First-principles data

| formula | space group | case | method | result |
|---|---|---|---|---|
| CuAlTe2 | P-3m1 | neutral Te-on-Cu antisite, 36-atom cell | PBEsol | density of electronic states g(E) within roughly 0.4 eV on either side of the Fermi level 0.254 states/eV per atom |
| Ge1 Mg4 Si1 | R-3m, no. 166 | (11-20) surface, slab thickness = 6.7 Å | PBEsol | specific surface energy 0.92 J m⁻² |
| Ge1 Nb1 Si3 W3 | Pmm2, no. 25 | - | rSCAN | density of electronic states g(E) within roughly 0.4 eV on either side of the Fermi level 0.559 states/eV per atom |
| Ga3 In1 S2 Se2 | Pm, no. 6 | sheet, layer number N = 1 | PBE | calculated minimum direct band gap 2.052 eV |